Simulation summary

Task: estimate the B3LYP-D4/C-PCM with no outer waters result for aqueous [BiF5]²⁻ (distorted square pyramidal, singlet).
Answer: d$_{min}$(Bi–F) 2.136 Å and longest Bi–F bond 2.261 Å